Simulation summary

Within r2SCAN meta-GGA, Sc6CP2Se3 in C2/m is found to have an absorption of a small sphere in water (400 to 700 nm) of 9.8 μm²/μm³ and an absorption of a small sphere in water (700 to 1350 nm) of 11 μm²/μm³.
Fe3Ir in R-3m was studied in r2SCAN meta-GGA, where its absorption of a small sphere in water (400 to 700 nm) equals 14 μm²/μm³ and its absorption of a small sphere in water (700 to 1350 nm) equals 4.4 μm²/μm³.
Within r2SCAN meta-GGA, Sr3Zn2Al3 in Cmcm is found to have an absorption of a small sphere in water (400 to 700 nm) of 18 μm²/μm³ and an absorption of a small sphere in water (700 to 1350 nm) of 6.7 μm²/μm³.
LaNi2 in C2/m was studied in r2SCAN meta-GGA, where its absorption of a small sphere in water (400 to 700 nm) equals 14 μm²/μm³ and its absorption of a small sphere in water (700 to 1350 nm) equals 4.4 μm²/μm³.
Within r2SCAN meta-GGA, ZrNiCu4 in F-43m is found to have an absorption of a small sphere in water (400 to 700 nm) of 13 μm²/μm³ and an absorption of a small sphere in water (700 to 1350 nm) of 5.0 μm²/μm³.
Within r2SCAN meta-GGA, Ta6InSb in Pm-3 is found to have an absorption of a small sphere in water (400 to 700 nm) of 11 μm²/μm³ and an absorption of a small sphere in water (700 to 1350 nm) of 4.6 μm²/μm³.
RhPt2Au in P4/mmm was studied in r2SCAN meta-GGA, where its absorption of a small sphere in water (400 to 700 nm) equals 12 μm²/μm³ and its absorption of a small sphere in water (700 to 1350 nm) equals 2.6 μm²/μm³.
Within r2SCAN meta-GGA, Y2Fe5C4 in Fmmm is found to have an absorption of a small sphere in water (400 to 700 nm) of 13 μm²/μm³ and an absorption of a small sphere in water (700 to 1350 nm) of 5.0 μm²/μm³.